Calculated properties

According to PBE+D3(BJ), SiC (P3m1, no. 156) ((0001) biaxial strain, ε_∥ = +1.5%, ε_⊥ = 0) has a computed lowest direct bandgap of 2.631 eV. When unstrained SiC (3C, F-43m) is measured, the smallest direct gap is 6.0 eV (298 K).